Computed values

Compound; System; Theory; Remark; Bottleneck energy of the easiest permeation path through the glass, relative to the permeant in vacuum [eV]; Migration barrier from the lowest-energy site to the highest saddle point on the most favorable path through the glass [eV]
densified non-crystalline SiO2; one triplet O2 molecule, one supercell's bottleneck, ring window of 10 Si + 10 O atoms, centered 1.96 Å from the nearest atom of the guest-free host, minimum contact distance d(O–O) = 2.38 Å; r2SCAN on r2SCAN+rVV10 geometries; "not checked against measurements; the glass is a bond-switching model; the search can miss sites where the gas takes an electron or reacts"; 1.21; 1.27